DFT results

ScVPt6 (Fm-3m) by r²SCAN → magnetization M 0.14 μB per atom
PdInSb (I4/mmm) by r²SCAN → volume 22.3 Å3/atom
CsIn$_{3}$ (I$\bar{4}$m2) by r²SCAN with independent particles and r²SCAN's gap → ion-clamped dielectric constant within the independent-particle approximation (IPA) 36.99, difference in optical absorption threshold between polarizations 0.15 eV
LiCa2Si2 (P4/mbm) by isotropic Eliashberg theory in r²SCAN → isotropic Migdal–Eliashberg critical temperature 0.0 K